DFT results

## strained Si(001)-2x1:Cl (−3.0% in-plane, negative for compression), reaction GeH4(g) + Cl* → H* + GeH3Cl(g) (exchange with a surface group; the two bonds swap partners) at a surface Si atom, 2.22 nm² supercell
rev-vdW-DF2//r2SCAN+rVV10 results
remark: not checked against measurements
E_ads before reaction (negative = bound): -0.14 eV
energy change on going from the separated reactants to the separated products: 0.20 eV
reaction energy ΔE, separated reactants → adsorbed products (before desorption): 0.47 eV

## α-cristobalite SiO2(101) with 4.9 F per nm², ligand transfer F* + NbCl5 → Cl* + NbFCl4, which hands Cl to a top Si atom (originally bonded to 3 O and 1 F), 1.63 nm² cell
r2SCAN+rVV10 results
remark: not checked against measurements
E_ads before reaction (negative = bound): -0.48 eV
energy change of reaction, separated reactants to products after desorption: 0.29 eV
reaction energy before product desorption, relative to the separated reactants: -0.17 eV
reaction energy of the product desorption step: 0.46 eV

## otherwise H-passivated Si(001)-2×1 surface, reaction SiH4(g) → SiH3* + H* (dissociative adsorption; SiH3 goes to the Ge atom and H to the Si atom) at the two atoms of one dimer (bare Si and bare Ge), 2.36 nm² supercell
RPBE//r2SCAN+rVV10 results
remark: not checked against measurements
E_ads before reaction (negative = bound): 0.05 eV
ΔE_rxn from the separated reactants to the product: -1.48 eV